Simulation summary

According to HSE06, the (21-30) surface of SrBPO5 (P3121) (ending in O (out of SrPO) over O, SrP (out of Sr2BP2O2), O (out of 3 O), O (out of BO2), O (out of SrPO), O, SrBP (out of Sr2BP2O2), BO2 (out of BO3), O, 3 O, O, BO (out of BO2) and SrPO, from the bulk band edges) has an electron affinity χ of 0.7 eV.
According to HSE06, the (100) surface of Ba4SrSn5O15 (P4/mmm) (ending in Ba4SrO5 over Sn5O10, from the bulk band edges) has an electron affinity χ of 2.3 eV.
According to r²SCAN+U, the (10-14) surface of MnSiF6 (R-3) (ending in F over F and MnSiF2, from the bulk band edges) has an electron affinity χ of 2.8 eV.
At the r²SCAN level, the (100) face of potassium copper fluoride K2CuF4 (Cmce) (terminated by F over K, from the bulk band edges) shows an electron affinity χ of 2.8 eV.
At the HSE06 level, the (110) face of zinc cobalt palladium oxide ZnCoPdO4 (Imma) (terminated by Zn over CoPdO4, from the bulk band edges) shows an electron affinity χ of 4.0 eV.
According to r²SCAN+rVV10, the (20-1) surface of BiIn2GaS6 (P21/m) (ending in S over BiS, from the bulk band edges) has an electron affinity χ of 4.1 eV.
At the r²SCAN level, the (110) surface of CsCN7 (P212121) (ending in N over N (out of CsN), 2 N (out of CN4), 2 N (out of 3 N), C, CsN, N (out of 3 N), CN2 (out of CN4), Cs (out of CsN), N and N, from the bulk band edges) shows an electron affinity χ of 2.5 eV.
At the HSE06 level, a C6H6O4(001) slab (P21/m) (terminated by H over H, C and 2 H, from the bulk band edges) shows an electron affinity χ of 1.9 eV.
At the r²SCAN+rVV10 level, a Ca2Sb2S5(100) slab (P21/c) (terminated by S over Ca, from the bulk band edges) shows an electron affinity χ of 3.1 eV.
At the HSE06 level, a scheelite-type NaReO4(112) slab (terminated by O over O, O and O, from the bulk band edges) shows an electron affinity χ of 4.0 eV.
According to HSE06, the (101) face of Ca-Bi compound Ca2Bi (I4/mmm) (terminated by Ca over Ca and Bi, from the bulk band edges) has an electron affinity χ of 2.5 eV.
At the r²SCAN level, a cubic ZrO2(331) slab (Fm-3m) (terminated by O over Zr, from the bulk band edges) shows an electron affinity χ of 2.3 eV. As measured, ZrO2 (phase not stated) has an electron affinity of 2.07 eV.
At the r²SCAN level, the (001) face of zinc aluminum sulfide ZnAl2S4 (I-4) (terminated by half a layer of Al over 2 S, from the bulk band edges) shows an electron affinity χ of 4.5 eV.
At the r²SCAN level, the (101) surface of Nb2RuPdSn2 (I-42d) (ending in half a plane of NbSn over Pd, from the bulk band edges) shows an electron affinity χ of 4.0 eV.
According to HSE06, a BeSiAsP(010) slab (Cc) (terminated by BeP over SiAs, from the bulk band edges) has an electron affinity χ of 4.1 eV.
According to r²SCAN, the (010) face of potassium lithium yttrium fluoride KLiYF5 (P21/c) (terminated by F over Li, from the bulk band edges) has an electron affinity χ of 0.6 eV.